First-principles data

* Ni/Si-terminated NiSi(111) with one Ni atom 1.7 Å below the surface replaced by Zr, axis convention b < a < c, Zr relaxes away from the substitutional site: BEEF-vdW on rescaled rev-vdW-DF2 geometries (remark: the same calculation in rev-vdW-DF2 missed its lab check on pure metals; a whole plane shifted sideways, so it may depend on the slab's size; metastable, as a structure with a displaced host atom lies lower) incorporation energy of Zr in place of Ni with respect to crystalline Zr and ferromagnetic crystalline Ni 0.53 eV
* gas-phase ion-pair formation e⁻ + TiF2(NMe2) → TiF2⁺ + NMe2⁻ + e⁻: ωB97M-V//ωB97X-D3(BJ) (remark: not checked against measurements) reaction threshold energy from thermochemistry at 0 K 10.97 eV
* fluorinated m-HfO2(-111) at a coverage of 18.3 F atoms nm⁻², C atom (bonded to 3 F and C; one of 2 alike) of intact adsorbed hexafluoroacetylacetone (enol), 0.76 nm⁻² coverage: r²SCAN ΔSCF on r²SCAN+rVV10 geometries (remark: not checked against measurements; the surface is metastable, as it has a lower form; a bond of the surface opens) C 1s XPS chemical shift vs. gas-phase Hhfac (reference C bound to 3 F and C, heavy-neighbor distances 1.32, 1.34, 1.35 and 1.54 Å) -0.08 eV, initial-state part of the C 1s shift (relative to C bonded to 3 F and C in gaseous Hhfac, 1.32, 1.34, 1.35 and 1.54 Å from its heavy neighbours) 0.90 eV, final-state (screening) part of the C 1s shift (relative to C bonded to 3 F and C in gaseous Hhfac, 1.32, 1.34, 1.35 and 1.54 Å from its heavy neighbours) -0.98 eV
* gaseous MoBr(CO)2, name: bromodicarbonylmolybdenum: binary-encounter-Bethe (BEB) theory on Hartree-Fock orbitals with an ωB97M-V threshold (remark: not checked against measurements; Hartree-Fock's electronic state may differ from DFT's; a ground state's spin is unsure) total electron impact ionisation cross-section at 10 eV 0.152 Å², total electron impact ionisation cross-section at 12 eV 0.855 Å², total electron impact ionisation cross-section at 15 eV 2.62 Å², total electron impact ionisation cross-section at 20 eV 5.28 Å², total electron impact ionisation cross-section at 30 eV 9.37 Å², total electron impact ionisation cross-section at 50 eV 12.7 Å²
* diamond-cubic germanium (Fd-3m), Pt on a lattice site, total spin moment of 0 μB in the 0 charge state and 1 μB in the -1 charge state: HSE06 hybrid DFT (remark: the spin is unsure; other motions may carry the capture; the carrier changes its orbital on the way; such barriers missed their lab check, and real ones can be far lower) ΔE_b for h⁺ capture (Marcus), initial charge state -1 0.24 eV
* SiBr2Cl* decomposition to SiBr2* + Cl* on the Si termination of C49-TiSi2(021) in the a < c < b cell setting: harmonic transition-state theory on r²SCAN+rVV10//rev-vdW-DF2 (remark: the same calculation in rev-vdW-DF2 missed its lab check on barriers; the saddle has no imaginary mode on a rigid slab; the barrier may be too low, as DFT didn't follow the whole path) log10 k_fwd (s⁻¹) at 200 °C 6.8, log10 k_fwd (s⁻¹) at 300 °C 7.8, log10 k_fwd (s⁻¹) at 400 °C 8.5, log10(k_rev/s⁻¹) at 300 °C, per site at unit coverages 1.7
* otherwise clean 2×1 Si0.25Ge0.75(001), reaction H* + H* → H2(g) (recombinative desorption) at neighbouring atoms of two dimers in one row (Si-H and Si-H), 2.51 nm² surface cell: transition-state theory on HSE06-D3(BJ)//r²SCAN+rVV10 (remark: r2SCAN+rVV10 missed its lab check on barriers; one random arrangement of the alloy) log k (base 10, s⁻¹), 300 °C -3.8, log k (base 10, s⁻¹), 400 °C -1.3, log k (base 10, s⁻¹), 500 °C 0.6
* free-standing ZrO2 slab (parent phase: polar orthorhombic Pca21, orientation: (101), cation layers: 12), polar axis [001], no adsorbates, faces labeled by the initial (as-cut) polarization direction: r²SCAN+rVV10 (remark: not checked against measurements; the film left that phase as it relaxed, and what it became depends on the search) slab energy in excess of the bulk crystal divided by the total area of both surfaces 2.087 J/m^2, ΔE_tot w.r.t. the bulk P21/c phase 437.2 meV per cation, ΔE_vac (P+ surface minus P− surface) 0.01 eV
* gaseous Sn(allyl)⁻, triplet, rearranged, anion of: (allyl)tin: ωB97X-D3(BJ) Hirshfeld partial charge on tin -0.54 e, unpaired spin population on tin from Hirshfeld analysis 1.82
* N on O's site in amorphous In-Ga-Zn oxide (In:Ga:Zn = 1:1:4), at an O site originally bonded to Zn at 1.90 Å, Zn at 1.91 Å, In at 2.07 Å, Fermi level at the conduction band minimum, against ½N2 and ½O2: HSE06 hybrid DFT (remark: a learned potential made the glass; not checked against measurements, and a related check on crystals missed; one site in one model; may include the glass's own relaxation) E^f (q = -1) 3.71 eV
* clean (110) surface of molybdenum, reaction MoO2Cl2 → MoO2Cl* + Cl* at a full inhibitor layer of HCOOH (bound by HCOOH → CHO2* + ½ H2; 7.2 per nm²), less one molecule per cell,, 1.54 nm² supercell: rev-vdW-DF2//r²SCAN+rVV10 (remark: not checked against measurements) saddle-point energy relative to the isolated reactants -0.98 eV, activation barrier relative to the adsorbed state 0.73 eV, E(adsorbed products) − E(separated reactants) -1.00 eV
* individual Rh atom on an uncovered GaAs(110) substrate: transition-state theory on PBEsol with r²SCAN+rVV10's prefactor (remark: the same calculation in r2SCAN+rVV10 missed its lab check on barriers; it lies within the top layers, so is no ordinary adatom) jump rate per path along the easiest diffusion direction at 25 °C 1.7e-05 s⁻¹, jump rate per path along the easiest diffusion direction at 100 °C 0.047 s⁻¹, jump rate per path along the easiest diffusion direction at 250 °C 380 s⁻¹, jump rate per path along the easiest diffusion direction at 400 °C 57000 s⁻¹